{"formula": "the reaction cyclo[CCH(O)CH2CH2CCHCHCH2]* → cyclo[CCH(O)CH2CH2CCHCHCH]* + H* on Rh(100)", "xc": "harmonic transition-state theory on r2SCAN+rVV10//rev-vdW-DF2", "remark": "the same calculation in rev-vdW-DF2 missed its lab check on barriers", "log10 of the rate constant of the forward reaction in s⁻¹ at 200 °C": 8.8, "log10 of the rate constant of the forward reaction in s⁻¹ at 300 °C": 9.6, "log10 of the rate constant of the forward reaction in s⁻¹ at 400 °C": 10.2, "log10 of the reverse reaction rate per site in s⁻¹ at unit coverages and 300 °C": 5.0}
{"formula": "cleavage of CH₃CH₂CH₂CH₃* into CH₃CH₂CH₂CH₂* and H* on Al/Cu-terminated η2-CuAl(001) (setting with b shortest and a longest)", "xc": "harmonic transition-state theory on rev-vdW-DF2", "remark": "this method missed its lab check on barriers", "log10 of the rate constant of the forward reaction in s⁻¹ at 200 °C": -1.7, "log10 of the rate constant of the forward reaction in s⁻¹ at 300 °C": 0.6, "log10 of the rate constant of the forward reaction in s⁻¹ at 400 °C": 2.3, "log10 of the reverse reaction rate per site in s⁻¹ at unit coverages and 300 °C": 0.3, "log₁₀ of the surface reaction probability per collision from the gas phase at 300 °C": -11.4}
{"formula": "CHCHCHCHC(ads) → CCHCHCHC(ads) + H(ads) on Si-terminated Mo₅Si₃(110)", "xc": "harmonic transition-state theory on r2SCAN+rVV10//rev-vdW-DF2", "remark": "the same calculation in rev-vdW-DF2 missed its lab check on barriers", "log10 of the rate constant of the forward reaction in s⁻¹ at 200 °C": 7.3, "log10 of the rate constant of the forward reaction in s⁻¹ at 300 °C": 8.4, "log10 of the rate constant of the forward reaction in s⁻¹ at 400 °C": 9.3, "log10 of the reverse reaction rate per site in s⁻¹ at unit coverages and 300 °C": 3.9}
{"formula": "the reaction Ni(iPr-dad)2* → Ni(CH3CH(CH3)NCHCHNC(CH3)CH3)(iPr-dad)* + H* on Ni/Si-terminated NiSi(111) precovered with 3.9 Cl per nm²", "case": "1.54 nm² cell, iPr-dad: 1,4-diisopropyl-1,4-diazabutadiene", "xc": "harmonic transition-state theory on RPBE//rev-vdW-DF2", "remark": "includes a transfer of charge that depends on the cell, and is probably overstated; the layer rearranges into a higher form than its reference, and a lower one may exist; the search may have missed a lower arrangement of the layer; may be too fast, as any rise to the separated fragments isn't counted; the reactant is unbound in this method, so this means little", "log10 of the rate constant of the forward reaction in s⁻¹ at 200 °C": -1.5, "log10 of the rate constant of the forward reaction in s⁻¹ at 300 °C": 0.8, "log10 of the rate constant of the forward reaction in s⁻¹ at 400 °C": 2.4}
{"formula": "reaction (CH3)2NNH2* → N(CH3)2* + NH2* on Ru(0001) precovered with 3.1 Me-amd per nm²", "case": "1.59 nm² cell, Me-amd: N,N'-dimethylacetamidinate", "xc": "harmonic transition-state theory on r2SCAN+rVV10//rev-vdW-DF2", "remark": "the same calculation in rev-vdW-DF2 missed its lab check on clean surfaces' barriers; the barrier may be too high, as the path starts above the reactants' lowest state; may be too fast, as any rise to the separated fragments isn't counted", "log10 of the rate constant of the forward reaction in s⁻¹ at 200 °C": 1.2, "log10 of the rate constant of the forward reaction in s⁻¹ at 300 °C": 3.2, "log10 of the rate constant of the forward reaction in s⁻¹ at 400 °C": 4.5, "log10 γ (reaction probability per gas-phase collision with the surface, no blocking by the layer, 300 °C)": -9.5}
{"formula": "the reaction WCl6* + H* → WCl5* + HCl* on W(110)", "xc": "harmonic transition-state theory on RPBE//rev-vdW-DF2", "remark": "only an estimate, as no saddle converged; further bonds break past the saddle", "log₁₀(k1/s⁻¹), forward step, per site with θ = 1 for each adsorbed reactant, T = 200 °C": 8.2, "log₁₀(k1/s⁻¹), forward step, per site with θ = 1 for each adsorbed reactant, T = 300 °C": 9.0, "log₁₀(k1/s⁻¹), forward step, per site with θ = 1 for each adsorbed reactant, T = 400 °C": 9.6, "log10 of the reverse reaction rate per site in s⁻¹ at unit coverages and 300 °C": -0.6}
{"formula": "the reaction AlH2(Me-amd)* → AlH2* + Me-amd* on Al/Ru-terminated RuAl(110)", "case": "Me-amd: N,N'-dimethylacetamidinate", "xc": "harmonic transition-state theory on optB88-vdW//rev-vdW-DF2", "remark": "the same calculation in rev-vdW-DF2 missed its lab check on barriers; only an estimate, as no saddle converged; further bonds break past the saddle", "log10 of the rate constant of the forward reaction in s⁻¹ at 200 °C": -7.6, "log10 of the rate constant of the forward reaction in s⁻¹ at 300 °C": -4.6, "log10 of the rate constant of the forward reaction in s⁻¹ at 400 °C": -2.5, "log10 of the reverse reaction rate per site in s⁻¹ at unit coverages and 300 °C": 4.5, "log₁₀ of the surface reaction probability per collision from the gas phase at 300 °C": 0.0}
{"formula": "reaction Co(CH₂CHCH₂)(CO)₃* + O* → Co(CH₂CHCH)(CO)₃* + OH* on the Co(0001) surface", "xc": "harmonic transition-state theory on rev-vdW-DF2", "remark": "this method missed its lab check on barriers; a ligand is bound by another atom than usual", "log₁₀(k1/s⁻¹), forward step, per site with θ = 1 for each adsorbed reactant, T = 200 °C": 1.6, "log₁₀(k1/s⁻¹), forward step, per site with θ = 1 for each adsorbed reactant, T = 300 °C": 3.6, "log₁₀(k1/s⁻¹), forward step, per site with θ = 1 for each adsorbed reactant, T = 400 °C": 5.1}
{"formula": "MoF₆* + H* → MoF₅* + HF* reaction on the tetragonal polymorph of MoSi₂, (110) surface, Mo/Si-terminated", "xc": "harmonic transition-state theory on rev-vdW-DF2", "remark": "this method missed its lab check on barriers; the saddle is only one stage's, and another may be higher; a lower path, on which other bonds change too, may exist; DFT didn't follow the whole path; the saddle is mainly another motion than the bond's breaking", "log₁₀(k1/s⁻¹), forward step, per site with θ = 1 for each adsorbed reactant, T = 200 °C": -1.5, "log₁₀(k1/s⁻¹), forward step, per site with θ = 1 for each adsorbed reactant, T = 300 °C": 1.3, "log₁₀(k1/s⁻¹), forward step, per site with θ = 1 for each adsorbed reactant, T = 400 °C": 3.2, "log10 of the reverse reaction rate per site in s⁻¹ at unit coverages and 300 °C": -5.2}
{"formula": "reaction Al(N(CH3)2)(iPr-amd)* → Al(N(CH3)2)* + iPr-amd* on Al-terminated NiAl(100)", "case": "iPr-amd: N,N'-diisopropylacetamidinate", "xc": "harmonic transition-state theory on RPBE//rev-vdW-DF2", "log10 of the rate constant of the forward reaction in s⁻¹ at 200 °C": 9.1, "log10 of the rate constant of the forward reaction in s⁻¹ at 300 °C": 9.8, "log10 of the rate constant of the forward reaction in s⁻¹ at 400 °C": 10.3, "log10 of the reverse reaction rate per site in s⁻¹ at unit coverages and 300 °C": 1.9}
{"formula": "AlBr–H bond-breaking step AlHBr* → AlBr* + H* on Al-terminated D023-ZrAl₃(110)", "xc": "harmonic transition-state theory on r2SCAN+rVV10//rev-vdW-DF2", "remark": "the same calculation in rev-vdW-DF2 missed its lab check on barriers", "log10 of the rate constant of the forward reaction in s⁻¹ at 200 °C": 10.4, "log10 of the rate constant of the forward reaction in s⁻¹ at 300 °C": 11.0, "log10 of the rate constant of the forward reaction in s⁻¹ at 400 °C": 11.4, "log10 of the reverse reaction rate per site in s⁻¹ at unit coverages and 300 °C": 11.0}
{"formula": "step from cyclo[CH(O)CH₂CH₂CHCHCH₂CH₂CH]* and O* (initial state) to cyclo[CCH(O)CH₂CH₂CHCHCH₂CH₂]* and OH* (final state) on the Ir(100) facet", "xc": "harmonic transition-state theory on optB88-vdW//rev-vdW-DF2", "remark": "the same calculation in rev-vdW-DF2 missed its lab check on barriers", "log₁₀(k1/s⁻¹), forward step, per site with θ = 1 for each adsorbed reactant, T = 200 °C": 6.5, "log₁₀(k1/s⁻¹), forward step, per site with θ = 1 for each adsorbed reactant, T = 300 °C": 7.6, "log₁₀(k1/s⁻¹), forward step, per site with θ = 1 for each adsorbed reactant, T = 400 °C": 8.4, "log10 of the reverse reaction rate per site in s⁻¹ at unit coverages and 300 °C": -0.3}
{"formula": "the reaction ZnF* + H* → Zn* + HF* on Pt(111)", "xc": "harmonic transition-state theory on RPBE//rev-vdW-DF2", "remark": "the path's real top is probably higher; only an estimate, as no saddle converged", "log₁₀(k1/s⁻¹), forward step, per site with θ = 1 for each adsorbed reactant, T = 200 °C": 6.4, "log₁₀(k1/s⁻¹), forward step, per site with θ = 1 for each adsorbed reactant, T = 300 °C": 7.9, "log₁₀(k1/s⁻¹), forward step, per site with θ = 1 for each adsorbed reactant, T = 400 °C": 8.9, "log10 of the reverse reaction rate per site in s⁻¹ at unit coverages and 300 °C": 13.1}
{"formula": "step in which adsorbed Hf(NH)Br and adsorbed H react to give adsorbed Hf(NH) and adsorbed HBr on Hf/N-terminated HfN(100)", "xc": "harmonic transition-state theory on optB88-vdW//rev-vdW-DF2", "remark": "the same calculation in rev-vdW-DF2 missed its lab check on barriers; freeing the products takes more than this barrier; probably too high; only an estimate, as no saddle converged; a reactant or product has no intact minimum", "log₁₀(k1/s⁻¹), forward step, per site with θ = 1 for each adsorbed reactant, T = 200 °C": -24.5, "log₁₀(k1/s⁻¹), forward step, per site with θ = 1 for each adsorbed reactant, T = 300 °C": -17.6, "log₁₀(k1/s⁻¹), forward step, per site with θ = 1 for each adsorbed reactant, T = 400 °C": -12.7}
{"formula": "BH₃* + F* → BH₂* + HF* over Mo(321) at an F precoverage of 10.8 per nm²", "case": "1.11 nm² cell", "xc": "harmonic transition-state theory on optB88-vdW//rev-vdW-DF2", "remark": "the same calculation in rev-vdW-DF2 missed its lab check on clean surfaces' barriers; the layer rearranges into a higher form than its reference, and a lower one may exist", "log₁₀(k1/s⁻¹), forward step, per site with θ = 1 for each adsorbed reactant, T = 200 °C": 0.5, "log₁₀(k1/s⁻¹), forward step, per site with θ = 1 for each adsorbed reactant, T = 300 °C": 2.8, "log₁₀(k1/s⁻¹), forward step, per site with θ = 1 for each adsorbed reactant, T = 400 °C": 4.5}
{"formula": "the reaction Si3H8* → SiH3SiH2* + SiH3* on Si-terminated TaSi2(10-12) precovered with 7.9 CH3 per nm²", "case": "1.53 nm² cell", "xc": "harmonic transition-state theory on r2SCAN+rVV10//rev-vdW-DF2", "remark": "the same calculation in rev-vdW-DF2 missed its lab check on clean surfaces' barriers; the surface itself rearranges; the layer rearranges into a lower form than its reference; an adsorbed state may be short-lived; it may split as it lands; the layer has a lower arrangement that the search missed; counts from the reactant's rearranged layer; the top may be too high, as its layer is in a higher form than the reactant's; further bonds break past the saddle", "log10 of the rate constant of the forward reaction in s⁻¹ at 200 °C": -1.1, "log10 of the rate constant of the forward reaction in s⁻¹ at 300 °C": 0.8, "log10 of the rate constant of the forward reaction in s⁻¹ at 400 °C": 2.2}
{"formula": "reaction Ti(CH3CH(CH3)O)2* → Ti(CH3CH(CH3)O)(CH3C(CH3)O)* + H* on Si/Ti-terminated Ti5Si3(0001)", "xc": "harmonic transition-state theory on rev-vdW-DF2", "remark": "this method missed its lab check on barriers; the program warned about an electronic state", "log10 of the rate constant of the forward reaction in s⁻¹ at 200 °C": 10.8, "log10 of the rate constant of the forward reaction in s⁻¹ at 300 °C": 11.1, "log10 of the rate constant of the forward reaction in s⁻¹ at 400 °C": 11.4, "log10 of the reverse reaction rate per site in s⁻¹ at unit coverages and 300 °C": 0.5}
{"formula": "surface reaction CH₃CNC(CH₂)CH₂_ads → CH₂C(CH₂)NCCH₂_ads + H_ads on CoSi₂(110), Co/Si termination", "xc": "harmonic transition-state theory on RPBE//rev-vdW-DF2", "remark": "the surface itself rearranges", "log10 of the rate constant of the forward reaction in s⁻¹ at 200 °C": 4.9, "log10 of the rate constant of the forward reaction in s⁻¹ at 300 °C": 6.3, "log10 of the rate constant of the forward reaction in s⁻¹ at 400 °C": 7.2}
{"formula": "elementary step CH₃CH(CH₃)NCCH₃* → CH₃C(CH₃)NCCH₃* + H* on the Al/Cu-terminated θ-CuAl₂(101) surface", "xc": "harmonic transition-state theory on r2SCAN+rVV10//rev-vdW-DF2", "remark": "the same calculation in rev-vdW-DF2 missed its lab check on barriers", "log10 of the rate constant of the forward reaction in s⁻¹ at 200 °C": -1.0, "log10 of the rate constant of the forward reaction in s⁻¹ at 300 °C": 1.4, "log10 of the rate constant of the forward reaction in s⁻¹ at 400 °C": 3.2, "log10 of the reverse reaction rate per site in s⁻¹ at unit coverages and 300 °C": 6.9}
{"formula": "reaction HCl* → Cl* + H* on Si-terminated PtSi(011) (axes b < a < c) precovered with 6.3 Cl per nm²", "case": "1.58 nm² cell", "xc": "harmonic transition-state theory on optB88-vdW//rev-vdW-DF2", "remark": "the same calculation in rev-vdW-DF2 missed its lab check on clean surfaces' barriers; the surface itself rearranges", "log10 of the rate constant of the forward reaction in s⁻¹ at 200 °C": 4.2, "log10 of the rate constant of the forward reaction in s⁻¹ at 300 °C": 5.4, "log10 of the rate constant of the forward reaction in s⁻¹ at 400 °C": 6.2, "log10 γ (reaction probability per gas-phase collision with the surface, no blocking by the layer, 300 °C)": -6.8}
{"formula": "NiCl₂(a) → NiCl(a) + Cl(a) on the Ni(111) facet", "xc": "harmonic transition-state theory on r2SCAN+rVV10//rev-vdW-DF2", "remark": "the same calculation in rev-vdW-DF2 missed its lab check on barriers", "log10 of the rate constant of the forward reaction in s⁻¹ at 200 °C": 9.8, "log10 of the rate constant of the forward reaction in s⁻¹ at 300 °C": 10.3, "log10 of the rate constant of the forward reaction in s⁻¹ at 400 °C": 10.6, "log10 of the reverse reaction rate per site in s⁻¹ at unit coverages and 300 °C": 11.1, "log₁₀ of the surface reaction probability per collision from the gas phase at 300 °C": 0.0}
{"formula": "SiH₃CH₃* → SiH₂CH₃* + H* on CsCl-type RuSi(110), Ru/Si termination, 8.2 CH₃ per nm² precoverage", "case": "0.97 nm² cell", "xc": "harmonic transition-state theory on optB88-vdW//rev-vdW-DF2", "remark": "the same calculation in rev-vdW-DF2 missed its lab check on clean surfaces' barriers; the surface itself rearranges; the layer rearranges into a higher form than its reference, and a lower one may exist", "log10 of the rate constant of the forward reaction in s⁻¹ at 200 °C": 10.3, "log10 of the rate constant of the forward reaction in s⁻¹ at 300 °C": 10.8, "log10 of the rate constant of the forward reaction in s⁻¹ at 400 °C": 11.2, "log10 of the reverse reaction rate per site in s⁻¹ at unit coverages and 300 °C": 8.5, "log10 γ (reaction probability per gas-phase collision with the surface, no blocking by the layer, 300 °C)": -4.5}
{"formula": "reaction TiCpCl3* + SiH3* → TiCpCl2* + SiH3Cl* on Si-terminated C49-TiSi2(021) (axes a < c < b)", "xc": "harmonic transition-state theory on r2SCAN+rVV10//rev-vdW-DF2", "remark": "the same calculation in rev-vdW-DF2 missed its lab check on barriers; an adsorbed state has a lower form, perhaps behind a barrier; a lower minimum lies just before the saddle; only an estimate, as no saddle converged", "log₁₀(k1/s⁻¹), forward step, per site with θ = 1 for each adsorbed reactant, T = 200 °C": -2.6, "log₁₀(k1/s⁻¹), forward step, per site with θ = 1 for each adsorbed reactant, T = 300 °C": 0.1, "log₁₀(k1/s⁻¹), forward step, per site with θ = 1 for each adsorbed reactant, T = 400 °C": 2.0}
{"formula": "reaction SiHCl3* → SiCl3* + H* on Si-terminated IrSi(011) (axes b < a < c) precovered with 2.5 CH2CHCH2 per nm²", "case": "1.57 nm² cell", "xc": "harmonic transition-state theory on r2SCAN+rVV10//rev-vdW-DF2", "remark": "the same calculation in rev-vdW-DF2 missed its lab check on clean surfaces' barriers; the saddle has no imaginary mode on a rigid slab; may be too fast, as any rise to the separated fragments isn't counted", "log10 of the rate constant of the forward reaction in s⁻¹ at 200 °C": 2.7, "log10 of the rate constant of the forward reaction in s⁻¹ at 300 °C": 4.4, "log10 of the rate constant of the forward reaction in s⁻¹ at 400 °C": 5.5, "log10 γ (reaction probability per gas-phase collision with the surface, no blocking by the layer, 300 °C)": -8.3}